Formula & Symmetry & Method & Formation energy from the elements [eV per atom] \\
\hline
K1 Na2 P1 & #59 & rMS-RPBEl & -0.28 \\
Fe1 P2 Pt1 Sr1 & #119 & PBEsol & -0.81 \\